HSE predicts that As substituting for S (site 2 of 3) in Sn4S7Se [R3m] (7.14% As) has a calculated max. energy gap near EF of 0.382 eV and a calculated highest occupied to lowest unoccupied eigenvalue gap of 0.000 eV.
HSE06@PBE gives GeSi2N4 [P21/m, monoclinic] a calculated max. energy gap near EF of 5.014 eV and a calculated highest occupied to lowest unoccupied eigenvalue gap of 5.014 eV.
r²SCAN gives Hf substituting for In in In2Ga5P7 [Imm2] (1 in 4) (remark: doubtful: the moment doesn't fit the electron count, so bands are partly filled on this k-mesh) a calculated max. energy gap near EF of 1.324 eV and a calculated highest occupied to lowest unoccupied eigenvalue gap of 0.000 eV.
HSE predicts that a freestanding sheet of Ge4H (H → Br in the outermost H layer) has an electron affinity χ of 4.9 eV.
PET-MAD-S 1.6 (machine-learned potential) gives B1 ScN(110) surface (11.1 Å thick film) an E_surf of 3.1 J/m2.
PBE+U predicts that Ni3SO6 [R3] (remark: not the ground state) has a largest on-site spin moment of 1.720 μ_B.
GGA-PBEsol gives CrAu3(111) surface [Pm-3m, cubic] (9.3 Å thick film) an E_surf of 1.1 J/m2.
GGA-PBEsol predicts that a neutral lanthanum vacancy defect (VLa) in LaNi2B2C [I4/mmm, tetragonal] (30 atoms/cell) has a mean density of states in a window of roughly ±0.4 eV centred on EF of 0.318 states/eV per atom.
rev-vdW-DF2 predicts that a neutral boron vacancy defect (VB) in GaBP2 [R3m, rhombohedral] (28-atom host supercell, chemical potentials taken from the elemental phases) (remark: doubtful: it includes the strain energy of another functional's geometry) has a formation enthalpy of 0.9 eV.
r²SCAN+D3(BJ) gives ordered Al0.5Ga1.5CO [Pm, monoclinic] (remark: doubtful: it includes the strain energy of another functional's geometry) a heat of formation of -0.8 eV/atom.
MACE-MPA-0+D3(BJ) (machine-learned potential) gives LaGe2TaO8 [I-4m2, tetragonal] an average volume per atom of 13 Å³/atom.
PET-MAD-S 1.6 (machine-learned potential) predicts that PbSn4SeTe4 [I4mm] (remark: without LO-TO splitting) has a highest-frequency Γ mode without LO–TO splitting of 127 cm-1.
r²SCAN gives ordered Si0.5Ge0.5 [C2/c, monoclinic] a heat of formation of 0.2 eV/atom.
r²SCAN+D3(BJ) predicts that a freestanding sheet of HfZrTiS6 [R3, rhombohedral] (layer count 1) has a direction-averaged hole mass mh (harmonic mean) of 0.241 mₑ.
SevenNet-l3i5 (machine-learned potential) gives a neutral titanium-on-aluminum antisite (TiAl) in ordered Ti2Ga0.5Al0.5C [P-6m2, hexagonal] (32-atom host supercell, chemical potentials taken from the elemental phases) a formation enthalpy of 0.9 eV.
GGA-PBEsol gives the (100) surface of D022 NbAl3 [I4/mmm] (5.8 Å film) a calculated Eg of 0.0 eV. Measurements on bulk NbAl3 (tI8 (Al3Ti type), I4/mmm) find a band gap of 0 eV (a metal, no gap).
GGA-PBE predicts that a neutral iron vacancy defect (VFe) in MgFeF4 [Cmmm, orthorhombic] (24 atoms/cell) has a calculated max. energy gap near EF of 1.603 eV and a calculated highest occupied to lowest unoccupied eigenvalue gap of 0.000 eV.
GGA-PBE predicts that the (010) surface of TiMoP2 [Imm2] (6.6 Å film) has a mean density of states in a window of roughly ±0.2 eV centred on EF of 0.750 states/eV per atom.
PBE+D3(BJ) predicts that ordered SnS1.8Se0.2 [Cm, monoclinic] has a lattice constant a of 22.41 Å, a unit-cell parameter b of 3.687 Å, a lattice parameter c of 8.642 Å, a crystallographic density Dx of 4.656 g/cc, a mean nearest-neighbour distance of 2.586 Å and a conventional-cell β of 106.2 deg.
PET-OMAD-S (machine-learned potential) gives ordered Mg0.5Cd0.5Se0.5S0.5 [Cm, monoclinic] a K0 of 52 GPa.
r²SCAN predicts that ordered Cd0.25Hg0.25Zn0.5S(010) surface [Cm, monoclinic] (9.9 Å thick film) (remark: doubtful: it includes the strain energy of another functional's geometry) has an E_surf of 0.3 J/m2.
GGA-PBEsol gives Ru substituting for Co (next to 2 Co, 6 Ni and 4 Pt) in Co3Pt2Ni3 [Pmmm] (1 in 12) a substitution energy E_sub of 0.7 eV.
r²SCAN predicts that Co3Ni2Si10(001) surface [C2/m, monoclinic] (8.1 Å thick film) (remark: doubtful: it includes the strain energy of another functional's geometry) has an E_surf of 2.2 J/m2.
revPBE gives a neutral oxygen vacancy defect (VO) in quartz (SiO2) [P3221, trigonal] (27 atoms/cell) a calculated max. energy gap near EF of 5.966 eV and a calculated highest occupied to lowest unoccupied eigenvalue gap of 5.966 eV. When undoped SiO2 (quartz, P3121) is measured, the band gap is 9.0 eV (approximate).